First-principles data

HSE06 hybrid DFT gives LiY7Ni7TiF40 in P1 a formation energy of -3.48 eV atom⁻¹.